{"compound": "Pd6Sb2As", "space_group": "P-62m", "method": "DFT (r2SCAN)", "states at the Fermi level [per eV per atom]": 0.63}
{"compound": "BaFeAgP", "space_group": "P4/nmm, No. 129", "method": "DFT (r2SCAN)", "states at the Fermi level [per eV per atom]": 0.36}
{"compound": "Sr2Ag3", "space_group": "Cmcm, No. 63", "method": "DFT (r2SCAN)", "states at the Fermi level [per eV per atom]": 0.46}
{"compound": "Sr3La", "space_group": "P6_3/mmc, No. 194", "method": "DFT (r2SCAN)", "states at the Fermi level [per eV per atom]": 1.41}
{"compound": "Ti5SiSb3", "space_group": "P6_3/mcm, No. 193", "method": "DFT (r2SCAN)", "states at the Fermi level [per eV per atom]": 0.50}
{"compound": "Ba4Fe3O10", "space_group": "I4/mmm, No. 139", "method": "r2SCAN+U", "states at the Fermi level [per eV per atom]": 0.12}
{"compound": "Ca2Y4Sb3N2", "space_group": "I4/mmm, No. 139", "method": "r2SCAN+rVV10", "states at the Fermi level [per eV per atom]": 0.25}
{"compound": "La2PtTe", "space_group": "R-3m, No. 166", "method": "r2SCAN+rVV10", "states at the Fermi level [per eV per atom]": 0.41}
{"compound": "Ba6Ag3O", "space_group": "Cmc21", "method": "DFT (r2SCAN)", "states at the Fermi level [per eV per atom]": 0.85}
{"compound": "Hf6PtSn2", "space_group": "P-62m, No. 189", "method": "DFT (r2SCAN)", "states at the Fermi level [per eV per atom]": 0.59}
{"compound": "ThRh3", "space_group": "Pm-3m", "method": "DFT (r2SCAN)", "states at the Fermi level [per eV per atom]": 0.77}
{"compound": "CrNiRh6", "space_group": "P4/mmm", "method": "DFT (r2SCAN)", "states at the Fermi level [per eV per atom]": 0.92}
{"compound": "Sr4Cu3Ag", "space_group": "Pmm2, No. 25", "method": "DFT (r2SCAN)", "states at the Fermi level [per eV per atom]": 0.58}
{"compound": "Hf4In5Al2", "space_group": "P2/m", "method": "DFT (r2SCAN)", "states at the Fermi level [per eV per atom]": 0.47}
{"compound": "La2Ag2GeSi", "space_group": "P3m1", "method": "DFT (r2SCAN)", "states at the Fermi level [per eV per atom]": 0.11}
{"compound": "Ca2Au6Zn3", "space_group": "R-3c, No. 167", "method": "DFT (r2SCAN)", "states at the Fermi level [per eV per atom]": 0.32}